compound & space group & method & result & measured \\
\hline
As2Na2Ra & I4/mmm & HSE06 & calculated least direct gap 0.49 eV; density 4.99 g/cm³; energy above competing phases 6 meV/atom & - \\
alpha-manganous sulfide & Fm-3m & r²SCANh & calculated least direct gap 3.29 eV; density 4.13 g/cm³ & density 4.0546 g/cm³ (rock salt, 298 K, X-ray density) \\
AlNaO4V & Cmc2_1 & r²SCAN+U & calculated least direct gap 1.78 eV & - \\
Ag3LiTe4Ti & P-43m & HSE06 & calculated least direct gap 1.95 eV & - \\
LaAcTa2O8 & I-4 & HSE06 & calculated least direct gap 6.52 eV & - \\
double perovskite Ca2CoO6W & - & r²SCAN+U & calculated least direct gap 2.88 eV & - \\
LaB3O6 & Cc & HSE06 & calculated least direct gap 7.43 eV; density 5.12 g/cm³; energy above competing phases 72 meV/atom & LaB3O6 (C2/c): density 4.2 g/cm³ (single crystal, X-ray density, X-ray diffraction) \\
sodium metaantimonate & Fddd & HSE06 & calculated least direct gap 4.32 eV; density 4.90 g/cm³; energy above competing phases 61 meV/atom & NaSbO3 (brizziite, R-3): density 4.82 g/cm³ (specific gravity); NaSbO3 (ilmenite, R-3): band gap 3.6 eV \\